DFT results

crystal; symmetry; case; method; remark; result
Rh2Si; Pnma; -; DFT-HSE06; -; D(E) averaged from about 0.4 eV below to about 0.4 eV above EF 0.477 states/eV per atom
MoMnFeAl; P4mm; Ti substituting for Mn, 1 in 8; DFT-r2SCAN; -; "cell parameter a 2.956 angstrom; lattice parameter c 5.785 angstrom; mean distance between the dopant and its 14 nearest neighbours 2.750 angstrom; volume change per atom 1.652 %"
HfNb3WC5; R3m; vanadium incorporated on the Hf sublattice, 1 of 4 replaced; r2SCAN-L; doubtful: the cells may differ in a second way, such as a distortion that only some of them made, so their differences needn't come from the stated change; D(E) averaged from about 0.4 eV below to about 0.4 eV above EF 0.373 states/eV per atom
UOs2Si2; Fmmm; As incorporated on the Si sublattice, 1 of 16 replaced; SevenNet-0 (machine-learned potential); -; ΔE_sub 0.78 eV
W2Ru3Ir3; Pm; Ag incorporated on the Ir sublattice (site 3 of 3), 1 of 12 replaced; optB86b-vdW; doubtful: it includes the strain energy of another functional's geometry; ΔE_sub 2.23 eV
Ti3RhIr8; P2/m; -; DFT-r2SCAN; -; avg. distance from Ir to its 12 NNs 2.721 angstrom
GaAlSb2; I-42d; (110) surface, 4.3 Å film; HISS+SOC; -; calculated energy band gap 1.96 eV
RhGaSe3; -; neutral Se vacancy (next to 1 Ga and 3 Rh) in a sheet, 20-atom cell; HISS; -; "calculated largest energy gap near the Fermi level 1.359 eV; calculated energy gap between occupied and unoccupied states 1.359 eV"
Ba4Ag2Ga; R-3m; neutral Ba vacancy (5-fold site), 28-atom cell, from the pure elements; OFR2; doubtful: it includes the strain energy of another functional's geometry; formation energy E_f 1.47 eV
CaZn2GaAl(100); I-4m2; slab thickness = 4.1 Å; r2SCAN+SOC; -; work function Φ 3.63 eV
Ta3B2; P4/mbm; Zn incorporated on the Ta sublattice (6-fold site), 1 of 18 replaced; DFT-PBEsol; -; D(E) averaged from about 0.4 eV below to about 0.4 eV above EF 0.327 states/eV per atom
Ca2In8Sn; Cmmm; Sc incorporated on the Ca sublattice, 1 of 6 replaced; DFT-r2SCAN; -; D(E) averaged from about 0.4 eV below to about 0.4 eV above EF 0.465 states/eV per atom
ScNi4As2(001); P42/mnm; slab thickness = 9.3 Å; DFT-r2SCAN; -; work function Φ 4.52 eV
MnFe3Te4; P-43m; -; WC; not the ground state; V/N 21.3 A^3/atom
ScZr4Co5; P4/mmm; (110) surface, 8.9 Å film; DFT-r2SCAN; -; calculated energy band gap 0.00 eV
Nb2Si3C5; P3m1; neutral C vacancy defect (site 2 of 5), 40 atoms per supercell; PBEsol+DMFT; -; "highest long-lived on-site d-electron moment in the paramagnetic (PM) phase 0.143 μB; highest instantaneous on-site magnetic moment of the d electrons 1.663 μB"